Simulation summary

| Crystal | Space group | Case | expt. | Functional | Remark | Specific surface energy [J/m2] |
|---|---|---|---|---|---|---|
| Sn2AuIrZr2 | R3m | (11-20) surface, 6.8 Å slab | - | DFT (PBEsol) | - | 1.84 |
| CuAg | R-3m | (11-20) surface, 8.3 Å slab | - | DFT (PBEsol) | - | 1.31 |
| sapphire (aluminum(III) oxide) | - | (0001) surface, 8.7 Å slab | Al2O3 (R-3c): mean surface energy 1 J/m² (from equilibrium with liquid nickel, sessile drop) | r2SCAN+D4 | doubtful: it includes the strain energy of another functional's geometry | 2.08 |
| AlGa4P5 | I-4m2 | (100) surface, 7.8 Å slab | - | DFT (PBE) | - | 0.77 |
| cassiterite (tin(IV) oxide) | - | (100) surface, 7.2 Å slab | - | r2SCAN meta-GGA | - | 1.46 |
| fluorite cadmium difluoride | Fm-3m | (110) surface, 5.6 Å slab | - | optB86b-vdW | doubtful: it includes the strain energy of another functional's geometry | 0.72 |
| Co2Mn | P-3m1 | (0001) surface, 17.6 Å slab | - | r2SCAN meta-GGA | doubtful: it includes the strain energy of another functional's geometry | 2.40 |
| TiCr2S4 | C2/m | (001) surface, 15.8 Å slab | - | r2SCAN+rVV10 | doubtful: it includes the strain energy of another functional's geometry | 1.42 |
| AgKO2 | P21/c | (010) surface, 3.7 Å slab | - | MACE-MPA-0 (machine-learned potential) | - | 0.14 |
| Pd2LaSb2 | P4/nmm | (100) surface, 9.3 Å slab | - | DFT (PBEsol) | - | 0.88 |
| NiLaBN | P4/nmm | (100) surface, 3.8 Å slab | - | DFT (PBE) | - | 1.41 |
| NiCoGeSi | P21 | (001) surface, 9.2 Å slab | - | DFT-LDA | doubtful: it includes the strain energy of another functional's geometry | 1.55 |